A15 AlMo3 (space group Pm-3n, cubic) / DFT (PBE) / formation energy: -0.24 eV per atom
CuNiRu4 (space group P-3m1, trigonal), 1 + 1 superlattice / DFT (PBEsol) / formation energy: 0.18 eV per atom
rock-salt AlAs (space group Fm-3m) / DFT (PBE) / formation energy: -0.21 eV per atom; vs experiment: AlAs (F-43m): formation enthalpy -27 kcal/mol
B2FeNi (space group Pmc21, orthorhombic) / SCAN (remark: doubtful: it includes the strain energy of another functional's geometry) / formation energy: -0.24 eV per atom
Li2MgGeO4 (space group C2/m) / DFT (PBEsol) / formation energy: -2.21 eV per atom
HfZrV2Re2 (space group Imm2), 1 + 1 superlattice / PET-OMAD-S (machine-learned potential) / formation energy: -0.33 eV per atom